Computed values

Task: estimate the transition-state theory on r²SCAN+rVV10 result for the reaction [C4H9S]* + WOCl4 → Cl* + [C4H9S]WOCl3* at a full inhibitor layer of butanethiol (bound by BuSH → C4H9S* + ½ H2; 5.6 per nm²), less one molecule per cell, on clean TiN(100) (1.78 nm² supercell, gas pressure 10 Pa) (remark: not checked against measurements; from a constrained structure, not a true saddle; other bonds change too; the reference layer relaxed to a lower form; the top may be a constrained point on the way into the layer; with estimated vibrations).
Answer: log10 kr (reverse reaction, kr in s⁻¹) at 400 °C 3.2